First-principles data

Li2PdPtH2 (Pmmm, orthorhombic) was studied in PBEsol, where its ρph(300 K) along the highest-conductivity axis, with SOC equals 2.48 μΩ-cm, its resistivity anisotropy ρ_max/ρ_min with SOC equals 2.28, its ρph(77 K) from Ziman's formula (SOC included) equals 0.49 μΩ-cm, its temperature coefficient of resistivity (TCR) due to electron-phonon scattering at 300 K, including spin-orbit interaction equals 0.504 % per K, its electron transport lifetime τtr at 300 K (Drude model, SOC included) equals 24.2 fs and its ħω_p (PBEsol+SOC) equals 7.30 eV.
WMo2Se4S2 (P-6m2, hexagonal) was studied in r²SCAN+D4, where its E_form equals -0.8 eV atom⁻¹.
Within PBE, Ba2Ag3Ge5 (P-4m2, tetragonal) (compare: unasked) is found to have an equilibrium volume V0 (GGA-PBE) of 23.67 Å³/atom and a PBE formation energy of -0.329 eV atom⁻¹.
post-titanite CaGe2O5 was studied in r2SCAN, where its theoretical density equals 5.08 g/cc, its energy above the convex hull of competing phases equals -12 meV per atom and its cohesive energy per atom equals 5.29 eV atom⁻¹. As measured, CaGe2O5 (phase not stated) has a density of 4.86 g/cm³.
InSn2I4Cl (I4/mcm, tetragonal) was studied in HSE06, where its theoretical Eg equals 2.6 eV.
NaYCu2O4 (P4/mmm) was studied in r2SCAN, where its volume per atom equals 12 Å³/atom.
Within r2SCAN, Li2PtAu (Imm2, orthorhombic) is found to have a total magnetic moment per atom of 0.0 μB per atom.
Within r2SCAN, NaIrO3 (Pm-3m, cubic) is found to have an E_form of -1.0 eV atom⁻¹.
TlTaBr6 (C2/c, monoclinic) was studied in r²SCAN+rVV10, where its theoretical density equals 5.92 g/cc, its energy above the convex hull of competing phases equals -24 meV per atom and its cohesive energy per atom equals 3.50 eV atom⁻¹.
Within r²SCAN+rVV10, BaCa2Cl6 (P-31m, trigonal) is found to have a volume per atom of 31 Å³/atom.
Within r2SCAN, K2SeBr6 (Fm-3m, cubic) is found to have a theoretical EP at the smallest direct gap of 2.22 eV.
Within r²SCAN+rVV10, RaBaZnN2 (C2/m, monoclinic) is found to have a total magnetic moment per atom of 0.0 μB per atom.
KICl2 (R-3m, rhombohedral) was studied in HSE06, where its theoretical Eg (direct) equals 3.28 eV.
Within PBEsol, from the optical spectrum, BaMg2Al3 (P6/mmm, hexagonal) (wavelength: 250, thickness: 10) is found to have a Drude plasma frequency of 5.24 eV.
Within r²SCAN+rVV10, KSbH2 (C2, monoclinic) is found to have a volume per atom of 24 Å³/atom.
RaPoO3 (I4/mcm, tetragonal) was studied in r²SCAN+rVV10, where its total magnetic moment per atom equals 0.0 μB per atom.
Within r²SCAN+rVV10, Lu2NiSn6 (Cmmm, orthorhombic) (no spin) is found to have a theoretical density of 9.00 g/cc, a cohesive energy per atom of 4.32 eV atom⁻¹ and a DOS(EF) of 0.304 per eV per atom.
Within r²SCAN+rVV10, TiNb2Cd (Cmm2) (remark: the magnetic order is undecided) is found to have a maximum atomic magnetic moment μ_max of 0.59 Bohr magnetons, a magnetic polarization J of 0.00 T, an absolute DOS spin polarization at EF of 0.0 % and a magnetic energy difference ΔE = E_other − EFM (lowest-energy other order) of -3.1 meV per magnetic atom.
BaPb2Cl6 (P-62m, hexagonal) was studied in vdW-DF-cx, where its E_form equals -1.8 eV atom⁻¹.
Within HSE06, Ba2CaTi3O9 (Cmm2, orthorhombic) is found to have a theoretical Eg of 3.5 eV.
B4P4N4Se3 (P3) was studied in an independent-particle absorption spectrum (r²SCAN, shifted to HSE06's gap), where its Δn at 589 nm equals 0.037, its index of refraction at 589 nm equals 1.95 and its theoretical optical absorption edge minus bandgap equals 0.05 eV.
Ca2PdGe3 (P6/mmm, hexagonal) was studied in r2SCAN, where its total magnetic moment per atom equals 0.0 μB per atom.
Th2Al (I4/mcm) was studied in r²SCAN+rVV10, where its spin polarization P of the electric current (P < 0 for minority spin) equals 0.0 %, its √⟨v_F²⟩ equals 4.22 10⁵ m/s, its minimum plasma frequency over all directions equals 3.55 eV, its ρ × λ equals 13.6 10⁻¹⁶ Ω m², its best-axis ρλ product equals 9.4 10⁻¹⁶ Ω m² and its resistivity–mean free path product along the least favorable axis equals 17.6 10⁻¹⁶ Ω m².
K2BaSrAs2 (R3m, rhombohedral) was studied in r²SCAN+rVV10, where its E_form equals -0.9 eV atom⁻¹.
Within r2SCAN, Rh3InPbS2 (R-3m, rhombohedral) is found to have a total magnetic moment per atom of 0.0 μB per atom.
Within PBEsol, ScRhAl5 (P4/mmm, tetragonal) is found to have a total magnetic moment per atom of 0.0 μB per atom.
InS (R3m, rhombohedral) was studied in r2SCAN, where its total magnetic moment per atom equals 0.0 μB per atom.
Y2RhB6 (Pmma) was studied in r2SCAN, where its E_form equals -0.7 eV atom⁻¹.
Within r²SCAN+rVV10, KTlTe2 (R-3m, rhombohedral) is found to have a total magnetic moment per atom of 0.0 μB per atom.
Within HSE06, Rb2NaInO3 (Cmme) is found to have a total magnetic moment per atom of 0.0 μB per atom.
W2IrN (P-6m2, hexagonal) was studied in phonons alone in PBEsol, at 300 K, where its electron λ_mfp(300 K) equals 5.6 nm.
Within r2SCAN, Cs2NaSbF6 (Fm-3m, cubic) is found to have a theoretical density of 4.66 g/cc, an energy above the convex hull of competing phases of 64 meV per atom and a cohesive energy per atom of 3.82 eV atom⁻¹.